Calculated properties

We ran r2SCAN on monoclinic Fe9Cu16Si7Se32 in C2 (remark: the magnetic order is undecided) and found that its largest local moment is 3.41 μ_B, its saturation magnetization is 0.00 T, its modulus of the electron spin polarization P(EF) is 0.00 % and its lowest energy among non-FM spin configurations, referenced to FM is -54.7 meV per magnetic atom.
When rhombohedral OsCe2Si in R3m is calculated with r2SCAN, the largest local moment is 0.32 μ_B, the saturation magnetization is 0.00 T and the lowest energy among non-FM spin configurations, referenced to FM is -2 meV per magnetic atom.
When orthorhombic AgGd2Si3 in Fddd is calculated with r2SCAN+rVV10 (remark: the magnetic order is undecided), the largest local moment is 7.15 μ_B, the saturation magnetization is 0.00 T, the modulus of the electron spin polarization P(EF) is 0.00 % and the lowest energy among non-FM spin configurations, referenced to FM is -6 meV per magnetic atom.
When tetragonal NiTe (nickel(II) telluride) in P4/nmm is calculated with r2SCAN+rVV10, the largest local moment is 0.48 μ_B, the saturation magnetization is 0.00 T, the modulus of the electron spin polarization P(EF) is 0.00 % and the lowest energy among non-FM spin configurations, referenced to FM is -9 meV per magnetic atom.
When Cu3Ni4GeV16O48 in C2 is calculated with r2SCAN (remark: the magnetic order is undecided), the largest local moment is 1.61 μ_B, the saturation magnetization is 0.09 T, the modulus of the electron spin polarization P(EF) is 1 % and the lowest energy among non-FM spin configurations, referenced to FM is -1 meV per magnetic atom.
When Ca7Cu16MoS16 in C2/m is calculated with r2SCAN (remark: the magnetic order is undecided), the largest local moment is 2.70 μ_B, the saturation magnetization is 0.07 T and the lowest energy among non-FM spin configurations, referenced to FM is 0.0 meV per magnetic atom.
We ran r2SCAN on U2Pt3Al in C2/m and found that its largest local moment is 2.14 μ_B, its saturation magnetization is 0.00 T, its modulus of the electron spin polarization P(EF) is 0.00 % and its lowest energy among non-FM spin configurations, referenced to FM is -8 meV per magnetic atom.
We ran r2SCAN on monoclinic MnBa2O3 in C2/c and found that its largest local moment is 3.60 μ_B, its saturation magnetization is 0.00 T and its lowest energy among non-FM spin configurations, referenced to FM is -182 meV per magnetic atom.
When orthorhombic AlMnY in Imma is calculated with r2SCAN, the largest local moment is 3.83 μ_B, the saturation magnetization is 0.00 T, the modulus of the electron spin polarization P(EF) is 0.00 % and the lowest energy among non-FM spin configurations, referenced to FM is -59 meV per magnetic atom.
We ran r2SCAN on LaMnGe2 in Cmcm and found that its largest local moment is 3.71 μ_B, its saturation magnetization is 0.00 T, its modulus of the electron spin polarization P(EF) is 0.00 % and its lowest energy among non-FM spin configurations, referenced to FM is -96 meV per magnetic atom.
We ran r2SCAN on FeGaAl in P4/nmm and found that its largest local moment is 1.39 μ_B, its saturation magnetization is 0.00 T, its modulus of the electron spin polarization P(EF) is 0.00 % and its lowest energy among non-FM spin configurations, referenced to FM is -146 meV per magnetic atom.
When Ba16Co15TiO48 in P-1 is calculated with r2SCAN+U (remark: the magnetic order is undecided), the largest local moment is 0.96 μ_B and the saturation magnetization is 0.03 T.